Compound, Symmetry, Case, Theory, Remark, Result
gas-phase negative ion formation via e⁻ + PtBr2 → PtBr⁻ + Br, -, -, ωB97M-V//ωB97X-D3(BJ), not checked against measurements, 0 K thermochemical threshold energy 0.72 eV
wurtzite gallium(III) nitride, P63mc, "Ni-on-Ga substitution, charge -1, spin 1, about C1 symmetry, nucleus: Ni with 4 N at 2.01 to 2.03 Å, part of the defect and with the most spin", PBEsol on HSE06 geometries, not checked against measurements, nuclear quadrupole coupling constant e²qQ/h of ⁶¹Ni -40.9 MHz
amorphous Ga-Zn oxide (Ga:Zn = 1:5), -, "O atom (bonded to 2 Ga and 1 Zn; 3.04 Å from the defect) at an O vacancy holding two H (charge 0; as two H on metals; the missing O was bonded to 2 Ga and 1 Zn; nearest metals Ga at 1.7 Å, Zn at 1.9 Å, Ga at 2.9 Å, Zn at 3.4 Å and Zn at 3.6 Å)", HSE06 on r²SCAN geometries, such values missed their lab check; a learned potential made the glass; includes a lasting rearrangement of the glass, electric quadrupole coupling constant C_Q of the O-17 nucleus 6.10 MHz
Ruddlesden–Popper (RP) compound Sr2TiO4, -, "(001)-oriented film under -1% biaxial strain, space group I4/mmm", r²SCAN+rVV10, not checked against measurements, strain-induced energy change ΔE from the zero-stress state 17.5 meV per formula unit; in-plane stress (σxx + σyy)/2 (tensile positive) -3.1 GPa
reaction Ti(C6H6)2(g) + 3 Al(C2H5)3(g) → Al3Ti(s) + 2 C6H6(g) + 9 C2H4(g) + 9/2 H2(g), -, -, RPBE//rev-vdW-DF2, "this method missed its lab check, putting depositions too far uphill", electronic reaction energy ΔEr 4.94 eV; Gibbs free energy change at 200 °C for gaseous reactants and products each at 1 bar -3.26 eV; Gibbs free energy change at 300 °C for gaseous reactants and products each at 1 bar -4.71 eV; Gibbs free energy change at 400 °C for gaseous reactants and products each at 1 bar -6.15 eV
alpha-Al2O3, R-3c, "N on O's site next to interstitial H, charge -1, spin 1/2, about C1 symmetry, nucleus: Al with 6 O at 1.88 to 1.97 Å and 1 H at 1.93 Å, 1.93 Å from the atom with the most spin", DD-PBE0 on HSE06 geometries, this charge is never the stable one; the isotropic part lacks core polarization, isotropic hyperfine parameter a for ²⁷Al -27.3 MHz; b(²⁷Al) = (A∥ − A_iso)/2 3.34 MHz
zinc-blende GaAs, F-43m, "N on As's site, neutral, 1e20 defects/cm³", PBEsol (partly with r²SCAN force constants) + T-matrix and Boltzmann transport, the same calculation in r2SCAN missed its lab check, mean phonon relaxation rate due to defect scattering at 0.5 THz 0.012 ns⁻¹; mean phonon relaxation rate due to defect scattering at 1 THz 0.26 ns⁻¹; mean phonon relaxation rate due to defect scattering at 1.5 THz 3.0 ns⁻¹; mean phonon relaxation rate due to defect scattering at 2 THz 21 ns⁻¹; mean phonon relaxation rate due to defect scattering at 3 THz 74 ns⁻¹; mean phonon relaxation rate due to defect scattering at 4 THz 12 ns⁻¹
a-SiO2 with an OH site density of 4.1 sites/nm², -, "bis(cyclopentadienyl)ruthenium adsorbed, 1.45 nm² supercell, gas pressure 10 Pa", transition-state theory on r²SCAN+rVV10, not checked against measurements; one patch of a glass that a learned potential made; the slab has a lower form, "log10(θ) at adsorption-desorption equilibrium for the intact molecule, 250 °C, reactions ignored -3.6"
gas-phase reaction V(SH)4 → V(SH)3 + SH, -, -, ωB97M(2)//PBE0-D3(BJ), not checked against measurements, "bond dissociation enthalpy, ΔH_298 288.5 kJ/mol"
the reaction Cu(iPr-amd)* → Cu(CH3CH(CH2)NC(CH3)NCH(CH3)CH3)* + H* on Al-terminated θ-CuAl2(001), -, "iPr-amd: N,N'-diisopropylacetamidinate", r²SCAN+rVV10//rev-vdW-DF2, the same calculation in rev-vdW-DF2 missed its lab check, transition-state energy relative to the adsorbed reactant 1.47 eV; transition-state energy relative to the gas-phase reactant -3.21 eV
"loss of one I atom from adsorbed AlHI to the Al/Rh-terminated RhAl(110) surface, leaving AlH* and I*", -, -, harmonic transition-state theory on r²SCAN+rVV10//rev-vdW-DF2, the same calculation in rev-vdW-DF2 missed its lab check on barriers; a bond is so stretched that an adsorbate may be little more than its pieces, "log10(k1/s⁻¹), forward step, T = 200 °C 6.2; log10(k1/s⁻¹), forward step, T = 300 °C 7.3; log10(k1/s⁻¹), forward step, T = 400 °C 8.0"
monoclinic HfO2, P21/c, "F on O's site next to N on O's site, charge -1, spin 1/2, on the O site with 4 Hf at a mean 2.20 Å and the O site with 3 Hf at a mean 2.08 Å, about C1 symmetry, nucleus: N with 4 Hf at 2.11 to 2.19 Å, part of the defect, 4.56 Å from the atom with the most spin", HSE06 hybrid DFT, -, a_iso(¹⁴N) 0.22 MHz; ¹⁴N anisotropic hyperfine constant b (A∥ = a + 2b) 0.07 MHz; e²Qq/h (¹⁴N) 0.41 MHz; ηQ 0.14; Voronoi spin population of the atom 0.001 electrons
"loss of one H atom from adsorbed CH2OH to the Co/Si-terminated CoSi(100) surface, leaving HCHO* and H*", -, -, optB88-vdW//rev-vdW-DF2, not checked against measurements, reaction energy for separately adsorbed reactants and products -0.28 eV
amorphous In-Ga-Zn oxide (In:Ga:Zn = 1:1:2), -, "O atom (bonded to 1 Ga and 2 Zn; 2.46 Å from the defect) at interstitial H (charge -1; as H on metal; nearest metals Zn at 1.7 Å, Zn at 1.9 Å, In at 2.2 Å, Zn at 2.7 Å and Ga at 3.5 Å)", HSE06 on r²SCAN geometries, such values missed their lab check; a learned potential made the glass; usually not the lowest form at this charge, electric quadrupole coupling constant C_Q of the O-17 nucleus 3.69 MHz
short-circuited RhAl/BaTiO3/RhAl (001) heterostructure with Rh-terminated RhAl and with BaTiO3 in the tetragonal P4mm phase, -, "17-cation-layer film, TiO2 termination, CsCl-structured RhAl strained to the film lattice, abrupt monodomain model", r²SCAN+rVV10, "the same calculation in HSE06 missed its lab check; the electrode is strained by up to 5.7%; carriers spilled into the film in r2SCAN+rVV10, so barriers and fields reflect a pinned band edge, not the interface", electron barrier height for polarization directed away from the interface 0.24 eV; n-type SBH (polarization into the interface) -0.26 eV; hole barrier Φh at the interface with negative bound polarization charge 1.97 eV; Schottky barrier for holes ΦBp (P toward the contact) 2.47 eV
free-standing (001) nanosheet of β-Ga2O3 (C2/m) containing 6 layers of cations, -, "indices based on a 12.2 × 3.0 × 5.8 Å unit cell, 2×1 supercell, coverage of 1 NH3 per 37 Å² on each side", one-shot HSE06 on r²SCAN+rVV10 orbitals and geometries, not checked against measurements; sensitive to the arrangement of H; the k-mesh can miss a band edge, "EA (bulk band edge, mean of both faces) 3.43 eV"
disilicon dinitride oxide (Si2N2O), Cmc21, "defect pair of H in an interstitial position and a N-on-O antisite defect, charge -1, spin 1/2, about Cs symmetry, nucleus: N with 3 Si at 1.70 to 1.77 Å, 1.77 Å from the atom with the most spin, mean of 2 alike", r²SCAN on HSE06 geometries, this charge is never the stable one; in a test radical the isotropic part was over 25% off the all-electron value, a_iso(¹⁴N) 23.8 MHz; ¹⁴N anisotropic hyperfine constant b (A∥ = a + 2b) 1.28 MHz
gas-phase dissociative ionization e⁻ + InCl3(py) → InCl2(py)⁺ + Cl + 2 e⁻, -, py: pyridine, r²SCAN-D4//ωB97X-D3(BJ), not checked against measurements, 0 K thermochemical threshold energy 10.51 eV
gas-phase dipolar dissociation e⁻ + WF → W⁺ + F⁻ + e⁻, -, -, PBE0-D3(BJ)//ωB97X-D3(BJ), "not checked against measurements; includes a large, rough spin-orbit shift", 0 K thermochemical threshold energy 9.85 eV
H-Si(111) surface with each top Si atom singly terminated, -, "etch step (*Si)Si(OH)3 + H2O(g) → *SiH + Si(OH)4(g) (H2O breaking the last Si-Si back bond; once the site has reacted with 2 H2O), in-plane cell area of 1.15 nm²", RPBE//r²SCAN+rVV10, not checked against measurements, energy of adsorption before reaction (negative = favourable) -0.21 eV
pristine NiAl(110), -, "C atom (in C4H10Ga; bonded to 3 H and C; one of 2 alike) of reacted GaEt3 (split into C4H10Ga (on Al and Ni) and C2H5 (on Al and Ni)), adsorbate coverage of 1.08 per nm²", PBEsol ΔSCF on r²SCAN+rVV10 geometries, not checked against measurements; other products may be lower, "binding-energy shift of the C 1s photoemission line, vacuum-referenced by adding the adsorbate-free surface's work function, relative to C attached to 3 H and one C in gas-phase GaEt3 -0.97 eV"
"HfO2:Ce (Pca2₁, Ce on 3.12% of cation sites)", -, "zero stress, one Hf31CeO64 special quasirandom structure (SQS)", r2SCAN meta-GGA, not checked against measurements, bulk modulus K (VRH) 220 GPa; polycrystalline shear modulus in the Hill approximation 115 GPa
"a-SiN:H ([H] = 20 at.%, cell composition Si44N62H26)", -, "reaction Si-H + HBr → Si-Br + H2 of one molecule with one Si-H bond, at one 1.48 Å bond picked as typical, with the attacked Si bonded to 1 H and 3 N, and the leaving H to 1 Si, at the transition state", r²SCAN+rVV10, the glass is a bond-switching model, partial-Hessian imaginary frequency (remaining host atoms fixed) 69 cm⁻¹; Si–H distance for the scissile bond (attacked to departing atom) 2.11 Å; Si–Br_mol distance at the attacked Si 2.94 Å; distance between the Br of the molecule and the transferred H 2.28 Å; r(H···H) between the transferring and leaving atoms 0.78 Å
gas-phase electron-impact dissociative ionization e + B(OH)2 → B(OH)⁺ + OH + 2e, -, -, r²SCAN-D4//ωB97X-D3(BJ), not checked against measurements, 0 K thermochemical threshold energy 13.82 eV
gas-phase ion-pair formation e⁻ + InF3(thf) → InF2(thf)⁺ + F⁻ + e⁻, -, thf: tetrahydrofuran, B2GP-PLYP-D3(BJ)//ωB97X-D3(BJ), not checked against measurements, 0 K thermochemical threshold energy 8.58 eV
baddeleyite (zirconium dioxide), -, "F in an interstitial position, μ_tot(q = 0) = 1 μB, μ_tot(q = -1) = 0 μB, q = 0 in a metastable atomic configuration", HISS, such values missed their lab check, "photon energy of vertical emission on electron capture at charge 0, if radiative 2.64 eV; vertical photoionization energy for electron emission from charge state -1 5.99 eV"
the reaction TaF5(g) + 13/4 Si3H8(g) → TaSi2(s) + 5/4 SiF4(g) + 13/2 SiH4(g), -, -, RPBE//rev-vdW-DF2, "this method missed its lab check, putting depositions too far uphill", electronic reaction energy ΔEr -2.54 eV; Gibbs free energy change at 200 °C for gaseous reactants and products each at 1 bar -3.86 eV; Gibbs free energy change at 300 °C for gaseous reactants and products each at 1 bar -4.11 eV; Gibbs free energy change at 400 °C for gaseous reactants and products each at 1 bar -4.34 eV
a-InGaZnO4 at a low density of 5.53 g/cm³, -, "O atom (neighbours Zn at 2.03 Å (which has 4 O), In at 2.12 Å (5 O), Zn at 2.15 Å (5 O), In at 2.16 Å (6 O); 4.91 Å from the defect) at an O vacancy (charge +1; the missing O was bonded to 1 Ga and 2 Zn; nearest metals Ga at 1.8 Å, Zn at 1.9 Å, Zn at 2.2 Å, Zn at 3.2 Å and Zn at 3.5 Å)", LAK on r²SCAN geometries, not checked against measurements; a learned potential made the glass; this form is never the stable one in HSE06, ¹⁷O Fermi contact term -69.0 MHz; smallest-magnitude ¹⁷O A-tensor principal component -54.0 MHz; oxygen-17 principal hyperfine parameter A of intermediate magnitude -55.0 MHz; principal ¹⁷O hyperfine coupling constant of largest magnitude -99.0 MHz
"disordered RuO2 layer on Ru(0001), with 3.8 OH per nm² (a model of ruthenium's native oxide)", -, "reaction O-H* + Ru(tmm)(CO)3 → O-Ru(CO)3(tmm·H)* (Ru(tmm)(CO)3 = tricarbonyl(trimethylenemethane)ruthenium) at a full inhibitor layer of bis(dimethylamino)dimethylsilane (bound by SiMe2(NMe2)2 + H* → SiC4H12N* + C2H7N; 1.9 per nm²), less one molecule per cell,, 1.57 nm² cell, gas at 10 Pa", transition-state theory on r²SCAN+rVV10, "not checked against measurements; from a constrained structure, not a true saddle; one patch of a glass that a learned potential made; the true top may be higher; with estimated vibrations", "Arrhenius activation energy referenced to the adsorbed state at 250 °C 0.90 eV; log10 of the attempt frequency for reaction from the adsorbed state in s⁻¹ at 250 °C 12.4; base-10 logarithm of the unimolecular rate constant from the adsorbed state in s⁻¹ at 250 °C 3.8; log10(forward TOF / s⁻¹) at 250 °C, without the back reaction -1.7"
the second transition state in the aqueous cleavage of the Si-C bond of Si(OH)3-CH2SiH3 (a cluster model of SiC or SiCO) by HF2⁻, -, "2 further explicit waters, etchant at 1 mol/L, associative path; at this point: Si-C breaks and H transfer", B3LYP-D4/C-PCM, -, Si–C(leaving group) distance 2.866 Å; absolute value of the imaginary frequency 295 cm⁻¹
amorphous InZnO_x (In/Zn = 2/1), -, "In atom (bonded to 5 O; to 6 O without the defect; 3.89 Å from the defect) at an O vacancy holding one H (charge +1; as H on metal; the missing O was bonded to 4 In; nearest metals In at 2.1 Å, In at 2.2 Å, In at 2.6 Å, In at 3.0 Å and In at 3.5 Å)", r2SCAN meta-GGA, "not checked against measurements; a learned potential made the glass; without the cell's charged background, about 0.2 eV higher per unit of positive charge; with the core hole its sign may differ", "initial-state In 1s core-level shift (CLS) from the mean In binding energy in the defect-free film -0.19 eV; In 1s BE shift (initial state only, same atom, defective minus pristine) 0.21 eV"
wurtzite BeO with 25% Mg on the cation sublattice, -, "zero stress, one Be36Mg12O48 special quasirandom structure (SQS)", r²SCAN+rVV10, -, mean net Bader charge of Be 1.76 e; mean net Bader charge of Mg 1.73 e; mean net Bader charge of O -1.75 e